{"formula": "Al3GaSn4Te4", "sg": "Pm, No. 6", "xc": "DFT-LDA", "remark": "doubtful: it includes the strain energy of another functional's geometry", "alloy formation enthalpy from the R-3m parent compounds GaSnTe and AlSnTe [meV per atom]": -1.330}